{"formula": "chalcopyrite cadmium germanium phosphide", "sg": "I-42d", "case": "Pt substituting for Cd, 1 out of 10", "xc": "HISS", "calculated widest gap near the Fermi level [eV]": 1.254, "calculated gap between filled and empty levels [eV]": 1.254, "experimental value": "undoped CdGeP2 (chalcopyrite, I-42d): band gap = 1.8 eV (298 K)"}
{"formula": "CaRhIn4", "sg": "Pmma", "case": "Zn substituting for In (next to 2 Ca, 8 In and 2 Rh), 1 out of 16", "xc": "PBEsol+DMFT", "largest lasting moment of a d shell in the paramagnet [μB]": 0.026, "largest instantaneous moment of a d shell [μB]": 1.116}
{"formula": "LiIr2AgO6", "sg": "R3", "case": "neutral missing Ir atom (site 1 of 2), 40 atoms per supercell", "xc": "DFT-LDA", "density of states within about 0.4 eV of the Fermi level [states/eV per atom]": 0.604}
{"formula": "Sn4Ge3", "sg": "P1", "case": "neutral Ge vacancy (site 1 of 6), 28-atom cell, Sn-rich", "xc": "PET-OMat-S (machine-learned potential)", "remark": "doubtful: a label or description may not fit the structure that was computed", "defect formation energy [eV]": 1.07}
{"formula": "Pb4SSeTe2(010) surface", "sg": "C2/m", "case": "8.8 Å thick film", "xc": "r2SCAN meta-GGA", "mean distance to the nearest neighbour [Å]": 2.868, "distance between the film's outermost nuclei [Å]": 6.979, "shortest distance between two atoms [Å]": 2.738}
{"formula": "V4AgS8", "sg": "I-4m2", "case": "(001) surface, 9.6 Å film", "xc": "GGA-PBEsol", "net moment [μB per atom]": 0.17}
{"formula": "Zn3S2Se", "sg": "P31m", "xc": "GGA-PBEsol", "volume [Å³ per atom]": 20.2}
{"formula": "Ta2WCo9", "sg": "P4/mmm", "case": "neutral Ta vacancy, 48-atom cell, from the pure elements", "xc": "SevenNet-0 (machine-learned potential)", "defect formation energy [eV]": 2.70}
{"formula": "V2Ir3Zn", "sg": "P4/mmm", "xc": "r2SCAN meta-GGA", "lattice constant a [Å]": 2.802, "lattice constant c [Å]": 10.45, "density [g/cm³]": 15.05, "mean distance to the nearest neighbour [Å]": 2.602, "shortest distance between two atoms [Å]": 2.565}
{"formula": "Ca4AuBi3", "sg": "P4/mmm", "case": "Ag substituting for Au, 1 out of 4", "xc": "optB88-vdW", "remark": "doubtful: it includes the strain energy of another functional's geometry", "substitution energy [eV]": 0.93}
{"formula": "Ga3Al2P5(100) surface", "sg": "C2", "case": "12.9 Å thick film", "xc": "GGA-PBEsol", "surface energy [J/m²]": 1.34}
{"formula": "Y2Ir3PdGa4", "sg": "C222", "case": "Ru substituting for Ir (4-fold site), 1 out of 9", "xc": "r2SCAN meta-GGA", "substitution energy [eV]": 0.68}
{"formula": "ScZrRh6", "sg": "P4/mmm", "case": "neutral Sc vacancy, 32-atom cell", "xc": "HSE06 hybrid DFT", "density of states within about 0.4 eV of the Fermi level [states/eV per atom]": 0.608}
{"formula": "Zr2Si (dizirconium silicide)", "sg": "I4/mcm", "case": "La substituting for Zr, 1 out of 16", "xc": "HSE06 hybrid DFT", "density of states within about 0.4 eV of the Fermi level [states/eV per atom]": 0.465}
{"formula": "Ni6SiS2", "sg": "I4mm", "xc": "r2SCAN+rVV10", "volume [Å³ per atom]": 11.8}
{"formula": "CoIn2(101) surface", "sg": "I4/mcm", "case": "6.3 Å thick film", "xc": "PBEsol+SOC", "work function [eV]": 4.42}